DFT results

According to ωB97M-V/SMD//B3LYP-D4 with no outer waters, the aqueous-phase ligand substitution [Ba(H2O)9]²⁺ + C4H4O6²⁻ → [Ba(C4H4O6)(H2O)7] + 2 H2O (ligand, in any protonation state: L-tartrate) (remark: this method missed its lab check; the method's mean absolute error on like measurements is 8.1 log units) has a log10 of the complex formation constant at 25 °C of 2.5 and a ΔrG° at 25 °C of -14.0 kJ/mol.

At the a collision-limit estimate on ωB97M(2)//PBE0-D3(BJ) level, the gas-phase reaction AlH3(PH3) → AlH3 + PH3 (remark: not checked against measurements) shows a log10 of the upper-bound first-order rate constant (s⁻¹) in the high-pressure limit at 200 °C of 10.3, a log10 of the upper-bound first-order rate constant (s⁻¹) in the high-pressure limit at 300 °C of 11.3 and a log10 of the upper-bound first-order rate constant (s⁻¹) in the high-pressure limit at 400 °C of 11.9.

According to HSE06, Bi replacing As in CuAu-ordered Ga0.5Al0.5As (ordered alloy) has a single stable charge state of the dopant of 0.00 e.

At the ωB97X-D3(BJ) level, gaseous Cu(acac)⁺ (doublet, cation of: (acetylacetonato)copper) shows a zero-point energy correction of 3.087 eV.

At the RPBE//rev-vdW-DF2 level, dissociation of adsorbed W(OH)F4 into WOF4* and H* on Si-terminated t-WSi2(112) (tetragonal) (remark: this method puts whole depositions too far uphill) shows a ΔrE for separately adsorbed species of -0.45 eV.

According to PBEsol ΔSCF on r²SCAN geometries, a Hf atom (bonded to 7 O at 2.05 to 2.82 Å; 3.0 Å into the orthorhombic Hf0.5Zr0.5O2 from the electrode's outer plane that the polarization points towards) in a stack of orthorhombic Hf0.5Zr0.5O2 sandwiched between two TiN(111) electrodes with 5.6 extra O/nm² (remark: atoms' shifts narrowly missed their lab check; one small model of the interface; the oxide has a head-to-head domain wall; a final state screened by an electron from the metal, up to 1 eV under the poorly screened one; the oxide's binding energies are probably too high) has an offset of the solid's Fermi-referenced Hf 4f binding energy from the vacuum-referenced Hf 4f ionization energy of gaseous HfF4 of -8.36 eV.

According to PBEsol on r²SCAN geometries, slip by 1/6[11-2] on the (111) plane in Si (elemental silicon) (Fd-3m) (slip between the narrowly spaced planes (glide set), biaxial in-plane strain of +2%) (remark: not checked against measurements) has an unstable stacking-fault energy, relaxed only along the normal of 1659 mJ/m² and a γ-surface energy at the full slip vector, atoms relaxed only perpendicular to the slip plane of 59.9 mJ/m².

At the transition-state theory on rev-vdW-DF2//r²SCAN+rVV10 (no better than guessing on published processes) level, the initial uptake of tetrakis(ethylmethylamido)hafnium with no inhibitor on wurtzite CoO(0001) with 5.7 bridging OH per nm² (a model of cobalt's native oxide) versus amorphous SiO2 with 4.1 OH per nm² (precursor pressure of 10 Pa) (remark: this method missed its lab check on sticking probabilities; first steps on ideal surfaces, not a film's selectivity; one patch of a glass that a learned potential made; the slab has a lower form; this approach missed its lab check on selectivity; this method nearly closes the oxide's gap; uptake on SiO2 may be too high) shows a decimal log of the ratio of uptake rates on oxidized Co and on SiO2 at 150 °C of 0.0, a decimal log of the ratio of uptake rates on oxidized Co and on SiO2 at 250 °C of 0.0 and a decimal log of the ratio of uptake rates on oxidized Co and on SiO2 at 350 °C of 0.0.

At the r²SCAN on PBEsol geometries level, Ag_Ru at an edge ⟨a⟩ dislocation with a prismatic glide plane in Ru (elemental ruthenium) (P6_3/mmc) (1/3⟨11-20⟩(1-100) slip system, line direction ξ = [0001], 1 defect per 8.5 Å of line length) (remark: this method missed its lab check in other metals) shows a binding energy to the dislocation (positive = attractive) of 1.62 eV.

At the r²SCAN+rVV10 level, the reaction HCl(g) → HCl(surface, split or whole) on reconstructed hydroxylated hexagonal La2O3(0001) with OH groups after adsorption of 6.7 HCl/nm² (1.20 nm^2 surface supercell) (remark: not checked against measurements; a rebuilt layer, which a real surface needn't reach) shows a ΔEr averaged over coverage from 0 to this value of -1.99 eV and a mean differential reaction energy over the coverage step from 5.0 per nm² to this coverage of -2.03 eV.

At the r²SCAN with semicore states level, an O atom (bonded to 1 In, 1 Ga and 1 Zn at 1.84 to 2.05 Å) in amorphous InGaZnO4 quenched at 270 K/ps (no defects, quench #8) (remark: such values missed their lab check; a learned potential made the glass) shows a nuclear quadrupole coupling constant C_Q of ¹⁷O of 3.26 MHz.

At the RPBE ΔSCF on r²SCAN+rVV10 geometries level, a surface Cu atom (bonded to 9 Cu, and to Se of the adsorbate; 0.1 Å above the adsorbate-free surface's top heavy atom) beside intact adsorbed H2Se on clean Cu(111) surface (coverage 1.14 × 10¹⁴ cm⁻²) (remark: its lab check passed, but had no case like this) shows a Cu 2p3/2 BE (vs. EF, one-point calibration to experiment) of 932.79 eV and a Cu 2p3/2 binding energy shift relative to the substrate peak of -0.02 eV.

According to HSE06 (relaxed in HSE06), an interstitial H2O (molecular or as 2 OH) in a-In-Ga-Zn-O with In:Ga:Zn = 5:1:6 (remark: a learned potential made the glass; not checked against measurements, and a related check on crystals missed) has a standard deviation over sites beside voids of the energy as two hydroxyls less that as the whole molecule of 0.38 eV.

According to RPBE//rev-vdW-DF2, CHC(C)NCHC* → CCHNCC* + CH* on Ni(111) has a barrier height from the adsorbed reactant to the transition state of 0.69 eV.

According to r²SCAN+rVV10, the band of the antisymmetric C-H stretch of CH3 bonded to N (mixed with the antisymmetric C-H stretch of CH3 bonded to Si; the lower in wavenumber of 2 such; one mode per cell) at the reacting site before the step O-H* + O-SiMe2(NMe2)* → (O)2SiMe2* + HNMe2 (earlier: SiMe2(NMe2)2 binds at O-H and loses NMe2 as HNMe2) on amorphous SiO2 with 4.1 OH per nm² (1.5 nm² cell) (remark: not checked against measurements; one small patch, and a learned potential made the glass) has an infrared intensity per cell for polarization perpendicular to the surface of 2.7 km/mol.

At the r2SCAN level, N replacing As adjacent to a H interstitial defect in ZB gallium monoarsenide (charge +1, C3v symmetry, atom: the defect's N, with 1 H and 3 Ga as neighbours) shows a maximum eigenvalue of the atom's 3×3 on-site Hessian block (all other atoms frozen) of 43.5 eV/Å², a second-largest eigenvalue of the single-atom Hessian (all other atoms frozen) of 11.1 eV/Å² and a smallest eigenvalue of the on-site force-constant matrix with all other atoms held fixed of 11.1 eV/Å².

At the PBE0-D3(BJ) level, the gas-phase reaction WO2(OH)2 → WO2(OH) + OH (remark: not checked against measurements) shows a bond dissociation energy at 298 K (as an enthalpy) of 484.6 kJ/mol and a reaction entropy at 298 K and 1 bar of 169 J/(mol K).

According to optB88-vdW//rev-vdW-DF2, the bond-breaking step that turns adsorbed HCHO into adsorbed HCO plus hydrogen adatom on Hf/N-terminated HfN(100) (remark: not checked against measurements; the program warned about an electronic state) has a ΔrE for separately adsorbed species of 0.52 eV.

According to r²SCAN+rVV10, the reaction Ru(tmm)(CO)3 → Ru(CO)3* + tmm* (Ru(tmm)(CO)3 = tricarbonyl(trimethylenemethane)ruthenium) on clean W(110) surface (simulation cell cross-section 1.13 nm²) has a qB(reacting W, TS) from Bader charge analysis of 0.41 e and a qB(reacting Ru, TS) from Bader charge analysis of 0.26 e.

According to r²SCAN with spin–orbit coupling + Boltzmann transport with a constant mean free path, AlB2-type NbB2 (P6/mmm) (r2SCAN structure) (remark: not checked against measurements) has a transverse orbital magnetoresistance Δρ/ρ at Bλ = 100 T nm (averaged over three axes) of 0.97 %, a transverse orbital magnetoresistance Δρ/ρ at Bλ = 1000 T nm (averaged over three axes) of 24 %, a longitudinal Lorentz-force magnetoresistance Δρ/ρ0 (three-axis mean, B × mean free path = 100 T nm) of 0.37 % and a longitudinal Lorentz-force magnetoresistance Δρ/ρ0 (three-axis mean, B × mean free path = 1000 T nm) of 13 %.

According to HSE06//r²SCAN+rVV10, the removal of one surface atom as HfCl4(g) on HfO2 (amorphous, initially bare) after HCl adsorption to a surface coverage of 10.0 per square nanometer (1.20 nm^2 surface supercell) (remark: not checked against measurements; a rebuilt layer, which a real surface needn't reach; an upper bound; one patch of a glass that a learned potential made) has an energy required for removal at the least strongly held site found, any ligands being taken from the surface of 0.69 eV.

At the DD-RSH-CAM level, B replacing Ge in α-quartz germanium(IV) oxide (remark: this method missed its lab check) shows a minimum stable charge q_min of -1 e.

According to r²SCAN+rVV10, initially bare InP(110), after adsorbing 4.1 HCl per nm² (1.47 nm² cell) (remark: from a provisional projection) has a mean ICOHP of the intact In–P back bonds before modification, for surface In bonded to 1 Cl of the added atoms of -4.89 eV and a mean ICOHP of the intact In–P back bonds after modification, for surface In bonded to 1 added Cl of -4.42 eV.

At the DD-PBE0 level, N occupying the oxygen site in amorphous 2:1:1 In-Ga-Zn oxide (O site, pre-defect bonds 1.91/1.95 Å to Zn and 2.18/2.28 Å to In, EF = EC, vs. ½N2 and ½O2) (remark: a learned potential made the glass; not checked against measurements, and a related check on crystals missed; a single hole may be bound too weakly; one site in one model) shows a formation energy of the defect in the 0 charge state of 4.78 eV.